{"compound": "SSeV", "system": "isolated sheet", "method": "rSCAN", "remark": "doubtful", "work function [eV]": 5.62}
{"compound": "Bi2GeTe4", "system": "isolated sheet, parallel bilayer, Te-on-Te stacking", "method": "DFT (PBEsol)", "remark": "doubtful", "work function [eV]": 4.32}
{"compound": "C", "system": "sheet, two layers, parallel, C over a hollow", "method": "HSE06 hybrid DFT", "remark": "doubtful", "work function [eV]": 4.34}
{"compound": "GeSb2Se4", "system": "isolated sheet, parallel-stacked bilayer with Se directly above non-interfacial Se", "method": "rSCAN", "remark": "doubtful", "work function [eV]": 5.85}
{"compound": "SrPbPI", "system": "sheet, two layers, parallel, Pb over I", "method": "r2SCAN+rVV10", "remark": "doubtful", "work function [eV]": 6.29}
{"compound": "tantalum disulfide", "system": "isolated sheet", "method": "r2SCAN+D3(BJ)", "work function [eV]": 5.10}
{"compound": "GST124", "system": "isolated sheet, parallel bilayer, Te-on-Te stacking", "method": "rev-vdW-DF2", "remark": "doubtful", "work function [eV]": 4.39}
{"compound": "niobium disulfide", "system": "isolated sheet, parallel bilayer, S-on-S stacking", "method": "DFT-LDA", "work function [eV]": 6.34}
{"compound": "Ti2Te2P", "system": "sheet", "method": "r2SCAN+D3(BJ)", "work function [eV]": 5.01}
{"compound": "vanadium disulfide", "system": "isolated sheet, bilayer, one layer rotated by 180°, S directly above S", "method": "PBE+D3(BJ)", "work function [eV]": 5.94}
{"compound": "HfSeTe", "system": "isolated sheet, bilayer, one layer rotated by 180°, Te directly above Te", "method": "DFT-LDA", "work function [eV]": 5.13}
{"compound": "iron(II) bromide", "system": "isolated sheet, two monolayers stacked with a 180° twist, bromine above deeper-lying bromine", "method": "rev-vdW-DF2", "work function [eV]": 5.41}
{"compound": "MoSTe", "system": "sheet, two layers, parallel, S over a hollow", "method": "PBE+D3(BJ)", "remark": "doubtful", "work function [eV]": 3.30}
{"compound": "SSeTa", "system": "isolated sheet, bilayer, 0° twist, Se at the hollow site", "method": "DFT-LDA", "remark": "doubtful", "work function [eV]": 5.97}
{"compound": "HfSTe", "system": "isolated sheet, two monolayers stacked with a 180° twist, sulfur above tellurium", "method": "PBE+D3(BJ)", "remark": "doubtful", "work function [eV]": 4.66}
{"compound": "BrNNb", "system": "isolated sheet, two monolayers stacked with a 180° twist, bromine above nitrogen", "method": "MS2", "remark": "doubtful", "work function [eV]": 4.66}
{"compound": "Pt3Se4Te2", "system": "isolated sheet, parallel bilayer, Se-on-Se stacking", "method": "DFT-LDA", "remark": "doubtful", "work function [eV]": 5.52}
{"compound": "GeS4Sb2", "system": "isolated sheet, parallel-stacked bilayer with S directly above non-interfacial S", "method": "DFT-LDA", "remark": "doubtful", "work function [eV]": 4.83}
{"compound": "InN2P", "system": "isolated sheet", "method": "DFT-LDA", "remark": "doubtful", "work function [eV]": 4.40}
{"compound": "S2SiTa2", "system": "isolated sheet", "method": "DFT-LDA", "work function [eV]": 5.35}
{"compound": "STeW", "system": "isolated sheet, two monolayers stacked with a 180° twist, sulfur above tellurium", "method": "DFT-LDA", "remark": "doubtful", "work function [eV]": 3.31}
{"compound": "BiGeSbSe4", "system": "isolated sheet, two monolayers stacked with a 180° twist, selenium above deeper-lying selenium", "method": "rev-vdW-DF2", "remark": "doubtful", "work function [eV]": 4.77}
{"compound": "copper aluminum sulfide (CuAl2S4)", "system": "isolated sheet, parallel bilayer, S-on-S stacking", "method": "PBE+D3(BJ)", "remark": "doubtful", "work function [eV]": 6.61}
{"compound": "zinc indium sulfide", "system": "isolated sheet, two monolayers stacked with a 180° twist, sulfur above deeper-lying sulfur", "method": "r2SCAN+D3(BJ)", "remark": "doubtful", "work function [eV]": 7.13}
{"compound": "SbNbC2", "system": "sheet, two layers, parallel, Sb over Nb", "method": "PBE+D3(BJ)", "work function [eV]": 4.75}
{"compound": "NbSSe", "system": "isolated sheet, bilayer, one layer rotated by 180°, Se at the hollow site", "method": "DFT-LDA", "remark": "doubtful", "work function [eV]": 6.08}
{"compound": "tin ditelluride", "system": "isolated sheet, bilayer, one layer rotated by 180°, Te directly above Te", "method": "r2SCAN+D3(BJ)", "work function [eV]": 5.17}
{"compound": "MnS2", "system": "sheet, two layers, parallel, S over Mn", "method": "DFT-LDA", "work function [eV]": 6.00}
{"compound": "indium gallium selenide (In2GaSe4)", "system": "isolated sheet, parallel bilayer, Se-on-Se stacking", "method": "PBE+D3(BJ)", "remark": "doubtful", "work function [eV]": 4.13}
{"compound": "niobium diselenide", "system": "isolated sheet, two monolayers stacked with a 180° twist, selenium above niobium", "method": "PBE+D3(BJ)", "work function [eV]": 5.55}
{"compound": "Al2GeI2Pb", "system": "isolated sheet", "method": "DFT-LDA", "remark": "doubtful", "work function [eV]": 4.16}
{"compound": "PtSeTe", "system": "sheet, two layers, parallel, Te over Te", "method": "HSEsol", "remark": "doubtful: this k-mesh is coarse for a metal", "work function [eV]": 5.46}